Calculated properties

[RPBE] one adsorbed Rh atom on the bare (100) surface of ZrN, unreacted with the surface (remark: the same calculation in r2SCAN+rVV10 missed its lab check): −E_ads, relative to the free atom (positive for stable adsorption) = 3.94 eV
[HSE06 on r2SCAN geometries] amorphous InGaZnO4 of low density (4.75 g/cm³), O atom (neighbours In at 2.06 Å (which has 3 O), Ga at 2.12 Å (5 O), In at 2.15 Å (6 O), In at 2.34 Å (5 O); 3.04 Å from the defect) at an O vacancy (charge +1; the missing O was bonded to 1 In, 1 Ga and 1 Zn; nearest metals In at 1.8 Å, Zn at 2.0 Å, Ga at 2.8 Å, In at 3.6 Å and Zn at 4.0 Å) (remark: not checked against measurements; a learned potential made the glass; this form is never the stable one in HSE06): ¹⁷O isotropic hfcc = -31.0 MHz, smallest-magnitude principal value of the ¹⁷O hyperfine tensor = -17.8 MHz, intermediate-magnitude principal value of the ¹⁷O hyperfine tensor = -18.1 MHz, largest-magnitude principal value of the ¹⁷O hyperfine tensor = -57.1 MHz
[DFT-HSE06] O vacancy with added H near the amorphous HfO2/amorphous InGaZn4O7 interface, 0.1 Å deep in a-InGaZn4O7, measured from interface 2 (remark: one site in one model; the passivant doesn't stay bonded at the defect; its depth differs with its charge): integrated spin density in charge state +3 = 0.00 μ_B, H–O bond length, the shortest bond of the H atom, in charge state +3 = 0.961 Å, IAO partial charge on H (charge state +3) = 0.39 e
[HSE06 on r2SCAN geometries] 3C-SiC:Ga (F-43m, [Ga] = 3.0×10²¹ cm⁻³, 6.25% of Si sites), periodically repeated neutral dopants, lattice constants fixed at the undoped r2SCAN values, no SOC (remark: this method missed its lab check): m*_opt (holes) = 0.710 m₀, unscreened Drude plasma energy = 2.42 eV
[HSE06-D3(BJ)//r2SCAN+rVV10] Si0.5Ge0.5(100)-(2×1) slab with one H adsorbed on each atom of the surface dimers, reaction Ge-H* + BCl3 → Ge-Cl* + BHCl2, surface cell area 1.22 nm² (remark: not checked against measurements; one random arrangement of the alloy): reaction energy with the products still adsorbed, referenced to the separated reactants = -0.49 eV, overall energy change of reaction from isolated reactants to isolated products = -0.12 eV, product desorption energy = 0.36 eV
[RPBE//rev-vdW-DF2] reaction of gaseous NbBr5 with 9/2 SiH3CH3(g) to give solid NbSi2, 5/2 SiBr2(g), 27/4 H2(g) and 9/2 CH3(g) (remark: this method missed its lab check, putting depositions too far uphill): ΔE_rxn (electronic) = 10.71 eV, Gibbs free energy of reaction at 200 °C and 1 bar partial pressure of each gas = 4.74 eV, Gibbs free energy of reaction at 300 °C and 1 bar partial pressure of each gas = 3.67 eV, Gibbs free energy of reaction at 400 °C and 1 bar partial pressure of each gas = 2.59 eV
[HSE06-D3(BJ) on r2SCAN+rVV10 geometries] antiparallel bilayer of GaSe-type AlS on H-MoTe2 in AbA CbbC stacking, site letters run upward, cations lowercase and anions uppercase, layers constrained to equal in-plane lattice constants (remark: not checked against measurements; sensitive to the layer spacing, which this method didn't relax): energy relative to AbA BaaB stacking = 17.87 meV per unit cell
[r2SCAN+rVV10] bare Ti(0001), etch step HF(g) → F (on 3 Ti) + H (on 3 Ti) (HF breaking its H-F bond), 1.19 nm² cell (remark: not checked against measurements; r2SCAN+rVV10's magnetism here may be an artefact): ΔE_rxn (separated reactants → product) = -3.91 eV